Simulation summary

Compound  Space group  Case  Method  Result
LiLa7Ni8O16(O2)8  P1  -  HSE06  ρ 5.20 g cm⁻³; formation energy ΔE$_{cp}$ relative to the most competing phases 231 meV per atom
Mn1 Ni2 Pt4 Ta1  I4/mmm, no. 139  -  r2SCAN  enthalpy of formation -0.56 eV/atom
Rh2InGa  P4/mmm  (110) surface  r2SCAN+rVV10  surface energy per unit area 1.78 J m⁻²
Be1 Se1 Te1 Zn1  R3m, no. 160  -  HSE06+D3  enthalpy of formation -0.66 eV/atom